Compound	System	Functional	Remark	Lower estimate of log10 of the relative uptake rate, Cu(111) vs. SiO2, at T = 150 °C	Lower estimate of log10 of the relative uptake rate, Cu(111) vs. SiO2, at T = 250 °C	Lower estimate of log10 of the relative uptake rate, Cu(111) vs. SiO2, at T = 350 °C	Maximum log10 ratio of uptake rates, Cu(111) over SiO2, at 150 °C (upper bound)	Maximum log10 ratio of uptake rates, Cu(111) over SiO2, at 250 °C (upper bound)	Maximum log10 ratio of uptake rates, Cu(111) over SiO2, at 350 °C (upper bound)
pair of bare Cu(111) and, as its reference, amorphous SiO2 with 4.1 OH/nm²	initial uptake of HfCl4 with no inhibitor, precursor at 10 Pa	transition-state theory on optB88-vdW//r2SCAN+rVV10 (no better than guessing on published processes)	r2SCAN+rVV10 missed its lab check on sticking probabilities; first steps on ideal surfaces, not a film's selectivity; one patch of a glass that a learned potential made; the limits are for a further step that takes 1 s or no time; the slab has a lower form; this approach missed its lab check on selectivity	-8.1	-9.6	-10.5	0.0	0.0	0.0